{"compound": "O6Sr3W", "space_group": "R-3", "system": "tellurium atom occupying a tungsten lattice site (site 1 of 2), 1 out of 4", "method": "mBJ", "calculated widest gap near the Fermi level [eV]": 4.404, "calculated gap between filled and empty levels [eV]": 4.404}
{"compound": "As2CaCu2", "space_group": "Cmme", "system": "cobalt atom occupying a copper lattice site (5-fold site), 1 out of 12", "method": "MACE-MPA-0 (machine-learned potential)", "substitution energy [eV]": -0.26}
{"compound": "Ca4F4STe", "space_group": "Cmmm", "method": "DFT-PBEsol", "remark": "doubtful: it relaxed to a cell whose proportions differ from the given one's by over 8%", "energy of formation [eV/atom]": -3.05}
{"compound": "S8SnTi2Zr", "space_group": "P2/m", "system": "neutral tin-on-titanium antisite defect (site 2 of 2), supercell of 24 atoms", "method": "N12-SX", "calculated widest gap near the Fermi level [eV]": 0.510, "calculated gap between filled and empty levels [eV]": 0.510}
{"compound": "Al2Sc3Zn(101)", "space_group": "P4/mmm", "system": "thickness t = 12.5 Å", "method": "DFT-r2SCAN", "surface energy [J/m2]": 1.65}
{"compound": "PdPt2Si4(10-11)", "space_group": "R-3m", "system": "thickness t = 9.9 Å", "method": "DFT-HSE06", "calculated band gap [eV]": 0.00}
{"compound": "CaGe2NiSn", "space_group": "Fmm2", "method": "DFT-r2SCAN", "lattice constant a [Å]": 6.277, "lattice constant b [Å]": 6.286, "lattice constant c [Å]": 10.16, "density [g/cm³]": 6.013, "mean distance to the nearest neighbour [Å]": 2.573, "mean distance from Ca to its 17 nearest neighbours [Å]": 3.388}
{"compound": "Ge2Si5Sn", "space_group": "I-42m", "method": "optB88-vdW", "onset of strong absorption (10 per μm) [eV]": 1.772, "reflectance at 589 nm [%]": 48.34, "refractive index at 589 nm": 5.221, "extinction coefficient at 589 nm": 1.312, "refractive index at 193 nm": 0.772, "extinction coefficient at 193 nm": 2.390}
{"compound": "Zr5S8", "space_group": "R-3m", "system": "Te substituting for S (4-fold site), 1 in 32", "method": "DFT-HSE06", "remark": "doubtful: the cells may differ in a second way, such as a distortion that only some of them made, so their differences needn't come from the stated change", "substitution energy [eV]": 1.20}
{"compound": "MoV6W", "space_group": "Amm2", "system": "neutral vacancy on the vanadium sublattice (site 2 of 4), 32-site supercell, all Δμ = 0 relative to the elemental phases", "method": "r2SCAN+SOC", "remark": "doubtful: it includes the strain energy of another functional's geometry", "defect formation energy [eV]": 3.33}
{"compound": "9R Cu(10-11)", "system": "thickness t = 10.8 Å", "experiment": "Cu (phase not stated): work function 4.65 eV (clean surface in vacuum)", "method": "DFT-r2SCAN", "work function [eV]": 4.74}
{"compound": "Co4Hf3Si4V", "space_group": "Pm", "method": "SevenNet-0 (machine-learned potential)", "transverse speed of sound in a polycrystal [km/s]": 2.425, "elastic Debye temperature [K]": 338.9}
{"compound": "BPdPt2(110)", "space_group": "Cmcm", "system": "thickness t = 9.7 Å", "method": "vdW-DF2", "density of states within about 0.2 eV of the Fermi level [states/eV per atom]": 0.570}
{"compound": "Al3In2N6Sc", "space_group": "Cm", "system": "neutral aluminum-on-indium antisite defect (site 1 of 2), supercell of 36 atoms", "method": "DFT-r2SCAN", "calculated widest gap near the Fermi level [eV]": 2.358, "calculated gap between filled and empty levels [eV]": 2.358}
{"compound": "FrScSe2(11-20)", "space_group": "P63/mmc", "system": "thickness t = 4.0 Å", "method": "vdW-DF2", "ionization energy [eV]": 4.97}
{"compound": "MgO2", "space_group": "Pa-3", "system": "Ta substituting for Mg, 1 in 8", "method": "GAM", "remark": "doubtful: the cell isn't fully relaxed", "net spin moment of the cell [μB]": 3, "largest spin moment on one atom [μB]": 0.665}
{"compound": "Cl6KMnSb", "space_group": "P312", "system": "neutral potassium self-interstitial, 27-site supercell, all Δμ = 0 relative to the elemental phases", "method": "DFT-PBEsol", "defect formation energy [eV]": -0.68}
{"compound": "Cu3LaPtY3", "space_group": "Pmm2", "method": "DFT-r2SCAN", "volume [Å³/atom]": 22.6}
{"compound": "Mg2NiOS3", "space_group": "Amm2", "method": "BEEF-vdW", "energy of formation [eV/atom]": -1.09}
{"compound": "GeNi3Si2Ti3(10-10)", "space_group": "P-62m", "system": "thickness t = 10.5 Å", "method": "DFT-r2SCAN", "mean distance to the nearest neighbour [Å]": 2.402, "distance between the film's outermost nuclei [Å]": 9.438, "shortest distance between two atoms [Å]": 2.299}
{"compound": "La2Ni2Ga", "space_group": "Cmmm", "method": "DFT-HSE06", "calculated band gap [eV]": 0.00}
{"compound": "Al3AsGaPSb2", "space_group": "Cm", "method": "DFT-PBEsol", "mean electron mass [m_e]": 0.13}
{"compound": "O5TiW(010)", "space_group": "Cm", "system": "thickness t = 5.7 Å", "method": "PET-OMat-S (machine-learned potential)", "surface energy [J/m2]": 0.66}
{"compound": "Cd4Mg3O8Zn", "space_group": "P1", "method": "MACE-MPA-0 (machine-learned potential)", "transverse speed of sound in a polycrystal [km/s]": 2.413, "elastic Debye temperature [K]": 332.3}